Relaxed structures from a DFT study of CH3N(CH3)CH2CH2NCH2 adsorbed on Co/Si-terminated CoSi2(110)

They can include metastable forms and reference structures, such as a clean host or a free molecule. Learned potentials proposed many of the starting structures, and made any amorphous part.

A slab (C5Co30H12N2Si60), relaxed in rev-vdW-DF2 with the first 54 atoms held:
109
Lattice="11.3475 0 0 -3.7825 10.6985 0 0 0 25" pbc="T T F"
Co 0 0 6
Si 6.935 0.446 6
Si 9.456 1.337 6
Co 5.043 1.783 6
Si 0.63 2.229 6
Si 3.152 3.12 6
Co -1.261 3.566 6
Si 5.674 4.012 6
Si 8.195 4.904 6
Co 3.783 5.349 6
Si -0.63 5.795 6
Si 1.891 6.687 6
Co -2.522 7.132 6
Si 4.413 7.578 6
Si 6.935 8.47 6
Co 2.522 8.915 6
Si -1.891 9.361 6
Si 0.63 10.253 6
Si 1.261 0.446 7.891
Co 8.195 0.892 7.891
Si 3.783 1.337 7.891
Si 6.304 2.229 7.891
Co 1.891 2.675 7.891
Si 8.826 3.12 7.891
Si 0 4.012 7.891
Co 6.935 4.458 7.891
Si 2.522 4.904 7.891
Si 5.043 5.795 7.891
Co 0.63 6.241 7.891
Si 7.565 6.687 7.891
Si -1.261 7.578 7.891
Co 5.674 8.024 7.891
Si 1.261 8.47 7.891
Si 3.782 9.361 7.891
Co -0.63 9.807 7.891
Si 6.304 10.253 7.891
Co 0 0 9.783
Si 6.935 0.446 9.783
Si 9.456 1.337 9.783
Co 5.043 1.783 9.783
Si 0.63 2.229 9.783
Si 3.152 3.12 9.783
Co -1.261 3.566 9.783
Si 5.674 4.012 9.783
Si 8.195 4.904 9.783
Co 3.783 5.349 9.783
Si -0.63 5.795 9.783
Si 1.891 6.687 9.783
Co -2.522 7.132 9.783
Si 4.413 7.578 9.783
Si 6.935 8.47 9.783
Co 2.522 8.915 9.783
Si -1.891 9.361 9.783
Si 0.63 10.253 9.783
Si 1.304 0.46 11.623
Co 1.881 2.679 11.63
Co 6.899 4.424 11.589
Co 0.656 6.254 11.598
Co 5.71 8.011 11.648
Co -0.615 9.809 11.63
Si 3.797 1.356 11.743
Si 8.811 3.155 11.707
Si 0.015 4.041 11.661
Si 2.539 4.918 11.687
Si 5.037 5.789 11.698
Si 7.587 6.637 11.697
Si -1.243 7.563 11.677
Si 1.274 8.47 11.667
Si 3.813 9.355 11.687
Si 6.304 10.26 11.708
Co 8.173 0.915 11.776
Si 6.225 2.208 11.794
Co 0.152 0.009 13.455
Si 9.63 1.465 13.489
Si 3.041 3.168 13.515
Co -1.265 3.838 13.511
Si 5.698 4.02 13.538
Si 4.421 7.583 13.527
Si 7.072 8.448 13.497
Co 2.503 8.883 13.501
Si 0.625 10.217 13.512
Si 6.877 0.433 13.597
Si 0.584 2.343 13.598
Si 7.994 4.822 13.607
Co 3.8 5.331 13.563
Si -0.366 5.931 13.644
Si 1.923 6.662 13.562
Co -2.421 6.949 13.554
Si -1.849 9.235 13.573
Co 4.883 1.797 13.772
N 7.558 0.773 15.178
C 8.957 1.137 15.251
H 9.569 0.326 15.706
H 2.91 0.625 15.937
H 9.105 2.042 15.877
N 4.766 1.659 16.003
H 1.278 10.275 16.026
H 2.774 2.394 16.095
H 6.335 3.057 16.325
H 4.692 3.74 16.348
C 3.346 1.514 16.412
C 5.465 0.458 16.547
C 6.979 0.487 16.479
C 5.302 2.877 16.649
H 3.556 10.205 16.858
H 7.365 1.241 17.19
H 3.28 1.415 17.513
H 5.197 0.356 17.618
H 5.266 2.777 17.751

A slab (C5Co30H12N2Si60), relaxed in rev-vdW-DF2 with the first 54 atoms held:
109
Lattice="11.3475 0 0 -3.7825 10.6985 0 0 0 25" pbc="T T F"
Co 0 0 6
Si 6.935 0.446 6
Si 9.456 1.337 6
Co 5.043 1.783 6
Si 0.63 2.229 6
Si 3.152 3.12 6
Co -1.261 3.566 6
Si 5.674 4.012 6
Si 8.195 4.904 6
Co 3.783 5.349 6
Si -0.63 5.795 6
Si 1.891 6.687 6
Co -2.522 7.132 6
Si 4.413 7.578 6
Si 6.935 8.47 6
Co 2.522 8.915 6
Si -1.891 9.361 6
Si 0.63 10.253 6
Si 1.261 0.446 7.891
Co 8.195 0.892 7.891
Si 3.783 1.337 7.891
Si 6.304 2.229 7.891
Co 1.891 2.675 7.891
Si 8.826 3.12 7.891
Si 0 4.012 7.891
Co 6.935 4.458 7.891
Si 2.522 4.904 7.891
Si 5.043 5.795 7.891
Co 0.63 6.241 7.891
Si 7.565 6.687 7.891
Si -1.261 7.578 7.891
Co 5.674 8.024 7.891
Si 1.261 8.47 7.891
Si 3.782 9.361 7.891
Co -0.63 9.807 7.891
Si 6.304 10.253 7.891
Co 0 0 9.783
Si 6.935 0.446 9.783
Si 9.456 1.337 9.783
Co 5.043 1.783 9.783
Si 0.63 2.229 9.783
Si 3.152 3.12 9.783
Co -1.261 3.566 9.783
Si 5.674 4.012 9.783
Si 8.195 4.904 9.783
Co 3.783 5.349 9.783
Si -0.63 5.795 9.783
Si 1.891 6.687 9.783
Co -2.522 7.132 9.783
Si 4.413 7.578 9.783
Si 6.935 8.47 9.783
Co 2.522 8.915 9.783
Si -1.891 9.361 9.783
Si 0.63 10.253 9.783
Co 8.261 0.885 11.608
Si 8.801 3.125 11.639
Co 6.904 4.456 11.645
Si 5.061 5.829 11.635
Co 5.657 8.057 11.604
Co -0.658 9.804 11.585
Si 3.802 1.31 11.716
Si 6.351 2.204 11.66
Si 0.006 4.037 11.679
Si 2.524 4.892 11.706
Co 0.647 6.27 11.672
Si 7.548 6.694 11.674
Si -1.284 7.582 11.694
Si 1.256 8.514 11.698
Si 3.771 9.391 11.684
Si 1.221 0.407 11.79
Co 1.883 2.645 11.764
Si 6.371 10.262 11.775
Co 5.226 1.588 13.516
Si 0.532 2.228 13.535
Si 3.342 3.118 13.51
Co 9.985 3.582 13.465
Si 8.15 4.96 13.54
Co 3.881 5.421 13.472
Si -0.724 5.794 13.475
Si 1.997 6.786 13.493
Si 6.801 8.387 13.528
Si -1.803 9.37 13.549
Si 9.492 1.326 13.572
Si 5.692 3.902 13.588
Co 8.766 7.185 13.553
Si 4.379 7.683 13.576
Co 2.498 9.1 13.564
Si 0.465 10.191 13.595
Si 7.228 0.505 13.652
Co 7.559 10.54 13.8
N 1.195 2.479 15.125
C 2.596 2.816 15.261
H 3.183 2.017 15.761
H 2.725 3.739 15.862
H 5.553 9.637 16.092
N 7.538 10.37 16.12
H -0.595 2.307 16.198
H 7.499 8.245 16.166
H 9.454 0.693 16.314
C 0.485 2.147 16.349
H -2.221 8.965 16.283
C 8.079 9.074 16.594
C 6.13 10.433 16.581
H 1.829 0.494 16.651
C 0.765 0.723 16.815
H 0.801 2.848 17.143
H 8.018 9.023 17.697
H 6.087 10.302 17.68
H 0.568 0.636 17.903

A slab (C5Co30H12N2Si60), relaxed in rev-vdW-DF2 with the first 54 atoms held:
109
Lattice="11.3475 0 0 -3.7825 10.6985 0 0 0 25" pbc="T T F"
Co 0 0 6
Si 6.935 0.446 6
Si 9.456 1.337 6
Co 5.043 1.783 6
Si 0.63 2.229 6
Si 3.152 3.12 6
Co -1.261 3.566 6
Si 5.674 4.012 6
Si 8.195 4.904 6
Co 3.783 5.349 6
Si -0.63 5.795 6
Si 1.891 6.687 6
Co -2.522 7.132 6
Si 4.413 7.578 6
Si 6.935 8.47 6
Co 2.522 8.915 6
Si -1.891 9.361 6
Si 0.63 10.253 6
Si 1.261 0.446 7.891
Co 8.195 0.892 7.891
Si 3.783 1.337 7.891
Si 6.304 2.229 7.891
Co 1.891 2.675 7.891
Si 8.826 3.12 7.891
Si 0 4.012 7.891
Co 6.935 4.458 7.891
Si 2.522 4.904 7.891
Si 5.043 5.795 7.891
Co 0.63 6.241 7.891
Si 7.565 6.687 7.891
Si -1.261 7.578 7.891
Co 5.674 8.024 7.891
Si 1.261 8.47 7.891
Si 3.782 9.361 7.891
Co -0.63 9.807 7.891
Si 6.304 10.253 7.891
Co 0 0 9.783
Si 6.935 0.446 9.783
Si 9.456 1.337 9.783
Co 5.043 1.783 9.783
Si 0.63 2.229 9.783
Si 3.152 3.12 9.783
Co -1.261 3.566 9.783
Si 5.674 4.012 9.783
Si 8.195 4.904 9.783
Co 3.783 5.349 9.783
Si -0.63 5.795 9.783
Si 1.891 6.687 9.783
Co -2.522 7.132 9.783
Si 4.413 7.578 9.783
Si 6.935 8.47 9.783
Co 2.522 8.915 9.783
Si -1.891 9.361 9.783
Si 0.63 10.253 9.783
Si 1.298 0.464 11.649
Co 1.893 2.696 11.618
Co 6.937 4.471 11.647
Co 0.608 6.234 11.608
Co -0.622 9.77 11.598
Co 8.2 0.882 11.719
Si 3.771 1.319 11.67
Si 6.289 2.25 11.668
Si 8.819 3.125 11.66
Si -0.009 3.995 11.68
Si 2.517 4.918 11.69
Si 5.035 5.798 11.696
Si 7.608 6.678 11.735
Si 1.254 8.447 11.675
Si 3.765 9.345 11.685
Si 6.367 10.289 11.734
Si -1.308 7.542 11.754
Co 5.706 8.056 11.758
Si 6.746 0.397 13.379
Co 4.989 1.792 13.53
Si 3.083 3.106 13.54
Co 10.084 3.517 13.52
Si 5.649 4.005 13.508
Si 8.23 4.861 13.526
Si -0.609 5.753 13.512
Si 4.29 7.537 13.47
Co 2.449 8.875 13.547
Si -1.77 9.338 13.504
Co 0.219 0.019 13.586
Si 9.494 1.279 13.583
Si 0.671 2.229 13.568
Co 3.757 5.333 13.571
Si 1.798 6.625 13.576
Si 6.979 8.499 13.571
Si 0.554 10.238 13.59
Co 8.792 7.148 13.758
N 6.757 9.707 14.976
H 4.655 10.124 15.081
C 5.624 10.663 15.072
H 9.493 0.518 16.022
H 6.598 6.724 16.006
N 8.673 7.227 15.966
H -1.961 9.207 16.052
H 7.711 5.364 16.229
H -1.294 5.636 16.22
H -0.567 7.268 16.219
C 7.245 9.36 16.328
C 7.541 6.419 16.478
C -2.785 8.619 16.487
C -1.428 6.673 16.552
H 6.433 8.822 16.855
H 7.393 10.31 16.871
H 7.464 6.525 17.578
H -2.615 8.58 17.583
H -1.489 6.698 17.658

A slab (C5Co30H12N2Si60), relaxed in rev-vdW-DF2 with the first 54 atoms held:
109
Lattice="11.3475 0 0 -3.7825 10.6985 0 0 0 25" pbc="T T F"
Co 0 0 6
Si 6.935 0.446 6
Si 9.456 1.337 6
Co 5.043 1.783 6
Si 0.63 2.229 6
Si 3.152 3.12 6
Co -1.261 3.566 6
Si 5.674 4.012 6
Si 8.195 4.904 6
Co 3.783 5.349 6
Si -0.63 5.795 6
Si 1.891 6.687 6
Co -2.522 7.132 6
Si 4.413 7.578 6
Si 6.935 8.47 6
Co 2.522 8.915 6
Si -1.891 9.361 6
Si 0.63 10.253 6
Si 1.261 0.446 7.891
Co 8.195 0.892 7.891
Si 3.783 1.337 7.891
Si 6.304 2.229 7.891
Co 1.891 2.675 7.891
Si 8.826 3.12 7.891
Si 0 4.012 7.891
Co 6.935 4.458 7.891
Si 2.522 4.904 7.891
Si 5.043 5.795 7.891
Co 0.63 6.241 7.891
Si 7.565 6.687 7.891
Si -1.261 7.578 7.891
Co 5.674 8.024 7.891
Si 1.261 8.47 7.891
Si 3.782 9.361 7.891
Co -0.63 9.807 7.891
Si 6.304 10.253 7.891
Co 0 0 9.783
Si 6.935 0.446 9.783
Si 9.456 1.337 9.783
Co 5.043 1.783 9.783
Si 0.63 2.229 9.783
Si 3.152 3.12 9.783
Co -1.261 3.566 9.783
Si 5.674 4.012 9.783
Si 8.195 4.904 9.783
Co 3.783 5.349 9.783
Si -0.63 5.795 9.783
Si 1.891 6.687 9.783
Co -2.522 7.132 9.783
Si 4.413 7.578 9.783
Si 6.935 8.47 9.783
Co 2.522 8.915 9.783
Si -1.891 9.361 9.783
Si 0.63 10.253 9.783
Co 1.911 2.619 11.643
Co 6.904 4.442 11.629
Co 0.643 6.251 11.605
Co -0.659 9.853 11.624
Co 8.216 0.901 11.665
Si 8.817 3.17 11.66
Si 0.047 4.006 11.655
Si 2.526 4.87 11.691
Si 5.015 5.782 11.697
Si 7.583 6.656 11.669
Si -1.264 7.598 11.688
Co 5.673 8.016 11.672
Si 1.239 8.49 11.673
Si 3.776 9.353 11.689
Si 6.294 10.236 11.676
Si 1.177 0.427 11.774
Si 3.86 1.355 11.8
Si 6.283 2.2 11.777
Si 9.505 1.502 13.445
Si 7.013 0.39 13.535
Co -1.2 3.652 13.49
Si 5.699 4.012 13.512
Si 8.198 4.898 13.536
Si -0.556 5.858 13.541
Si 1.868 6.662 13.545
Si 4.337 7.534 13.518
Si 6.984 8.387 13.467
Co 2.474 8.911 13.541
Si 0.54 10.194 13.549
Si 0.663 2.252 13.626
Si 3.09 3.046 13.6
Co 3.762 5.288 13.562
Co -2.506 7.127 13.554
Si -1.907 9.41 13.558
Co 7.356 10.626 13.704
Co 5.113 1.726 13.805
N 8.395 0.897 14.812
C 5.747 10.627 15.095
H 5.333 9.62 15.259
H 7.673 2.705 15.591
C 7.852 1.677 15.95
H 10.057 0.277 15.996
N 5.296 1.686 16.036
H 3.224 1.306 16.268
H 4.23 3.496 16.299
H 5.995 3.69 16.28
H 0.467 10.545 16.255
H 2.746 10.692 16.291
C 6.568 1.07 16.528
C 4.181 0.885 16.604
C 5.176 3.044 16.621
H 8.628 1.736 16.729
H 6.579 1.163 17.632
H 4.229 0.901 17.709
H 5.197 2.978 17.725

A slab (C5Co30H12N2Si60), relaxed in rev-vdW-DF2 with the first 54 atoms held:
109
Lattice="11.3475 0 0 -3.7825 10.6985 0 0 0 25" pbc="T T F"
Co 0 0 6
Si 6.935 0.446 6
Si 9.456 1.337 6
Co 5.043 1.783 6
Si 0.63 2.229 6
Si 3.152 3.12 6
Co -1.261 3.566 6
Si 5.674 4.012 6
Si 8.195 4.904 6
Co 3.783 5.349 6
Si -0.63 5.795 6
Si 1.891 6.687 6
Co -2.522 7.132 6
Si 4.413 7.578 6
Si 6.935 8.47 6
Co 2.522 8.915 6
Si -1.891 9.361 6
Si 0.63 10.253 6
Si 1.261 0.446 7.891
Co 8.195 0.892 7.891
Si 3.783 1.337 7.891
Si 6.304 2.229 7.891
Co 1.891 2.675 7.891
Si 8.826 3.12 7.891
Si 0 4.012 7.891
Co 6.935 4.458 7.891
Si 2.522 4.904 7.891
Si 5.043 5.795 7.891
Co 0.63 6.241 7.891
Si 7.565 6.687 7.891
Si -1.261 7.578 7.891
Co 5.674 8.024 7.891
Si 1.261 8.47 7.891
Si 3.782 9.361 7.891
Co -0.63 9.807 7.891
Si 6.304 10.253 7.891
Co 0 0 9.783
Si 6.935 0.446 9.783
Si 9.456 1.337 9.783
Co 5.043 1.783 9.783
Si 0.63 2.229 9.783
Si 3.152 3.12 9.783
Co -1.261 3.566 9.783
Si 5.674 4.012 9.783
Si 8.195 4.904 9.783
Co 3.783 5.349 9.783
Si -0.63 5.795 9.783
Si 1.891 6.687 9.783
Co -2.522 7.132 9.783
Si 4.413 7.578 9.783
Si 6.935 8.47 9.783
Co 2.522 8.915 9.783
Si -1.891 9.361 9.783
Si 0.63 10.253 9.783
Co 8.26 0.885 11.607
Si 8.802 3.125 11.639
Co 6.904 4.456 11.644
Si 5.061 5.828 11.634
Co 5.656 8.057 11.604
Co -0.659 9.804 11.585
Si 3.801 1.309 11.716
Si 6.351 2.204 11.66
Si 0.006 4.036 11.68
Si 2.524 4.892 11.707
Co 0.647 6.269 11.672
Si 7.549 6.694 11.674
Si -1.284 7.582 11.694
Si 1.256 8.514 11.698
Si 3.771 9.391 11.684
Si 1.22 0.407 11.79
Co 1.883 2.645 11.765
Si 6.371 10.262 11.774
Co 5.226 1.587 13.516
Si 0.531 2.226 13.536
Si 3.344 3.118 13.51
Co 9.984 3.581 13.466
Si 8.149 4.959 13.54
Co 3.883 5.422 13.472
Si -0.725 5.793 13.474
Si 1.998 6.786 13.492
Si 6.8 8.387 13.527
Si -1.805 9.37 13.549
Si 9.491 1.326 13.571
Si 5.694 3.901 13.588
Co 8.765 7.184 13.553
Si 4.378 7.684 13.576
Co 2.498 9.101 13.564
Si 0.463 10.191 13.594
Si 7.228 0.505 13.651
Co 7.556 10.54 13.801
N 1.196 2.479 15.124
C 2.595 2.821 15.261
H 3.183 2.024 15.764
H 2.721 3.747 15.86
H 5.538 9.651 16.094
N 7.529 10.371 16.115
H -0.591 2.311 16.202
H 7.471 8.247 16.169
H 9.453 0.707 16.308
C 0.489 2.146 16.349
H -2.242 8.954 16.275
H 1.827 0.483 16.643
C 8.06 9.072 16.591
C 6.122 10.445 16.578
C 0.764 0.718 16.81
H 0.808 2.842 17.145
H 8.005 9.025 17.695
H 6.08 10.317 17.678
H 0.569 0.631 17.898
